Computed values

LaYCo2Bi4 (P4mm), 1 + 1 superlattice / EV93 / calculated bandgap: 0.00 eV
V2SnSb (#47), 1 + 1 superlattice / SevenNet-l3i5 (machine-learned potential) / atomic volume: 19.6 A^3/atom
Ni2Sn2Al (#164) / r²SCAN / N(E) within ~0.4 eV of EF: 0.444 states/eV per atom
HfPdNiGa (#216) / HSE / N(E) within ~0.4 eV of EF: 0.441 states/eV per atom
Mg3ZnSe2S2 (#6), 2 + 2 superlattice / HSE / E_onset (α = 10 μm⁻¹): 4.680 eV / reflectance R at λ = 589 nm: 13.41 % / index of refraction at 589 nm: 2.156 / extinction coefficient k at 589 nm: 0.000 / index of refraction at 193 nm: 2.900 / extinction coefficient k at 193 nm: 1.300
SrRhNiBiSb (P4/nmm), 1 + 1 superlattice / mBEEF / N(E) within ~0.4 eV of EF: 0.620 states/eV per atom
Hf3Zr3CN (#149), 2 + 2 superlattice / GGA-PBEsol / atomic volume: 17.7 A^3/atom
MnCuCo4Sn2 (#123), 2 + 2 superlattice / r²SCAN (remark: doubtful: it relaxed to a cell whose proportions differ from the given one's by over 8%) / magnetic moment: 0.98 Bohr magnetons per atom